Calculated properties

compound	symmetry	functional	remark	result
Mn3FeAl6	Amm2	PBEsol	-	density 5.046 g/cm³; mean distance to the nearest neighbour 2.465 Å; lattice constant a 4.198 Å; lattice constant b 4.199 Å; lattice constant c 14.28 Å; mean distance from Fe to its 8 nearest neighbours 2.486 Å
monoclinic Hf3 N2 Zn2 Zr1	Cm	BEEF-vdW	doubtful: it includes the strain energy of another functional's geometry	formation energy -0.93 eV per atom
hexagonal Hf1 S4 W1	P6̄m2	TASK	-	density of states within about 0.2 eV of the Fermi level 0.172 states/eV per atom
tetragonal Ag1 Be1 Cu1 Ge1 S4	I4̄	PBEsol	without LO-TO splitting	highest zone-center phonon 543 cm⁻¹
Al4P3Sb	Amm2	PET-OMAD-S (machine-learned potential)	-	volume 22.4 Å³ per atom
tetragonal Al6 Ir1 La1	P4/mmm	r2SCAN	-	resistivity from phonons at 300 K (in the basal plane) 16.09 μΩ cm; resistivity from phonons at 300 K (along c) 25.87 μΩ cm; electron-phonon coupling constant λ 0.339; electrons' mean free path at 300 K 10.35 nm
orthorhombic Ca1 Si1 Zn1	Imma	SG4	-	volume 18.2 Å³ per atom
tetragonal Ge1 Hf2	I4/mcm	BEEF-vdW	without LO-TO splitting	highest zone-center phonon 249 cm⁻¹
cubic Cu1 Hf1 Pd1 Sn1	F4̄3m	r2SCAN	-	formation energy -0.42 eV per atom
triclinic Ga1 Ge1 K1 S3 Se1	P1	HSE06	-	formation energy -0.80 eV per atom
hexagonal Al1 H1 Na1 P1	P6₃mc	optPBE-vdW	-	formation energy -0.57 eV per atom
triclinic Ba2 Se1 Sr2 Te7 Ti2	P1	PBEsol	-	transverse speed of sound in a polycrystal 1.441 km/s; elastic Debye temperature 148.0 K